{"formula": "Zr3Ti5N4", "sg": "Amm2", "xc": "PET-OMat-S (machine-learned potential)", "G_VRH [GPa]": 93.59, "polycrystalline Young's modulus (Hill) [GPa]": 239.8}
{"formula": "InGaSb2", "sg": "P3m1", "case": "(11-20) surface, 9.1 Å film", "xc": "HSE06", "EA [eV]": 3.65}
{"formula": "Cd1 S3 Se1 Zn3", "sg": "R3m", "xc": "r²SCAN", "me* [m_0]": 0.17}
{"formula": "10H-PbI2", "case": "atomically thin sheet, 1 ML", "xc": "PET-OMat-S+D3(BJ) (machine-learned potential)", "cleavage energy Ecl [J/m^2]": 0.19}